Computed values

DFT (r2SCAN) run on In-Zn-O in the amorphous phase (In:Zn at. ratio 1:2), O atom (bonded to 2 In and 2 Zn; 3.24 Å from the defect) at an O vacancy (charge +2; the missing O was bonded to 3 Zn; nearest metals Zn at 2.1 Å, Zn at 2.2 Å, Zn at 2.8 Å, Zn at 2.8 Å and Zn at 3.2 Å) (remark: such values missed their lab check; a learned potential made the glass; the sign means little, as η is near 1) finished: ¹⁷O quadrupole coupling C_Q (eQV_zz/h) = 3.59 MHz, EFG tensor asymmetry = 0.96
HSE06 on r2SCAN geometries run on Ga-Zn-O in the amorphous phase (Ga:Zn at. ratio 5:1), O atom (bonded to 2 Ga and 1 Zn; 3.74 Å from the defect) at an O vacancy (charge +2; the missing O was bonded to 3 Ga; nearest metals Ga at 1.8 Å, Ga at 2.4 Å, Ga at 2.6 Å, Ga at 2.9 Å and Ga at 3.3 Å) (remark: such values missed their lab check; a learned potential made the glass; includes a lasting rearrangement of the glass) finished: ¹⁷O quadrupole coupling C_Q (eQV_zz/h) = 5.71 MHz
DFT (r2SCAN) run on amorphous In-Ga-Zn-O (In:Ga:Zn = 3:1:1), O atom (bonded to 2 In, 1 Ga and 1 Zn at 1.80 to 2.26 Å), pristine, quenched model 5 (remark: such values missed their lab check; a learned potential made the glass) finished: ¹⁷O quadrupole coupling C_Q (eQV_zz/h) = -2.25 MHz, EFG tensor asymmetry = 0.57
DFT (r2SCAN) run on In-Ga-O in the amorphous phase (In:Ga at. ratio 2:1), O atom (bonded to 3 In; 3.99 Å from the defect) at interstitial H (charge -1; as a hydroxyl; nearest metals Ga at 2.4 Å, In at 2.7 Å, In at 2.8 Å, Ga at 2.8 Å and In at 3.0 Å) (remark: such values missed their lab check; a learned potential made the glass; it may ionize in a larger cell; metals trap two of the electrons, and in HSE06 such forms are almost never as stable as charge +1) finished: ¹⁷O quadrupole coupling C_Q (eQV_zz/h) = -3.44 MHz, EFG tensor asymmetry = 0.84
DFT (r2SCAN) run on amorphous In-Ga-Zn-O (In:Ga:Zn = 2:3:1), O atom (bonded to 1 In, 1 Ga and 2 Zn; 3.47 Å from the defect) at an O vacancy (charge +2; the missing O was bonded to 1 In, 2 Ga and 1 Zn; nearest metals Zn at 2.2 Å, Ga at 2.3 Å, Ga at 2.3 Å, In at 2.5 Å and Ga at 3.3 Å) (remark: such values missed their lab check; a learned potential made the glass; includes a lasting rearrangement of the glass) finished: ¹⁷O quadrupole coupling C_Q (eQV_zz/h) = -1.84 MHz, EFG tensor asymmetry = 0.29
DFT (r2SCAN) run on amorphous In-Ga-Zn oxide (In:Ga:Zn = 3:2:1), O atom (bonded to 1 In and 2 Ga; 3.50 Å from the defect) at interstitial H (charge -1; as H on metal; nearest metals Ga at 1.7 Å, Zn at 1.7 Å, Ga at 2.4 Å, In at 2.9 Å and In at 2.9 Å) (remark: such values missed their lab check; a learned potential made the glass; usually not the lowest form at this charge) finished: ¹⁷O quadrupole coupling C_Q (eQV_zz/h) = 4.46 MHz, EFG tensor asymmetry = 0.23
DFT (r2SCAN) run on amorphous In-Ga-Zn oxide (In:Ga:Zn = 1:4:1), O atom (bonded to 1 In, 1 Ga and 1 Zn at 1.84 to 2.04 Å), defect-free, quenched sample 4 (remark: such values missed their lab check; a learned potential made the glass) finished: ¹⁷O quadrupole coupling C_Q (eQV_zz/h) = 5.69 MHz, EFG tensor asymmetry = 0.26
DFT (r2SCAN) run on In-Ga-O in the amorphous phase (In:Ga at. ratio 1:2), O atom (bonded to 2 In and 1 Ga; to 3 In and 1 Ga without the defect; 2.07 Å from the defect) at an O vacancy (charge +2; the missing O was bonded to 2 In and 2 Ga; nearest metals Ga at 2.3 Å, In at 2.4 Å, Ga at 2.4 Å, In at 2.4 Å and Ga at 3.3 Å) (remark: such values missed their lab check; a learned potential made the glass) finished: ¹⁷O quadrupole coupling C_Q (eQV_zz/h) = 3.99 MHz, EFG tensor asymmetry = 0.64
HSE06 on r2SCAN geometries run on In-Ga-O in the amorphous phase (In:Ga at. ratio 1:5), O atom (bonded to 1 In and 2 Ga; 3.28 Å from the defect) at an O vacancy (charge 0; the missing O was bonded to 3 Ga; nearest metals Ga at 1.7 Å, Ga at 2.2 Å, Ga at 2.2 Å, Ga at 3.4 Å and Ga at 3.5 Å) (remark: such values missed their lab check; a learned potential made the glass; includes a lasting rearrangement of the glass) finished: ¹⁷O quadrupole coupling C_Q (eQV_zz/h) = 5.05 MHz
DFT (r2SCAN) run on amorphous In-Zn oxide (In:Zn = 2:1), O atom (bonded to 4 In at 2.04 to 2.35 Å), defect-free, quenched sample 8 (remark: such values missed their lab check; a learned potential made the glass) finished: ¹⁷O quadrupole coupling C_Q (eQV_zz/h) = -1.87 MHz, EFG tensor asymmetry = 0.89
LAK on r2SCAN geometries run on amorphous Ga-Zn oxide (Ga:Zn = 1:1), O atom (bonded to 2 Ga and 2 Zn; 3.00 Å from the defect) at an O vacancy with one H 2.2 Å away (charge -1; as H on metal; the missing O was bonded to 1 Ga and 3 Zn; the metals nearest to the vacant site are Ga at 1.5 Å, Zn at 1.7 Å, Zn at 1.8 Å, Zn at 2.0 Å and Ga at 3.3 Å) (remark: such values missed their lab check; a learned potential made the glass; metals trap two of the electrons) finished: ¹⁷O quadrupole coupling C_Q (eQV_zz/h) = -2.61 MHz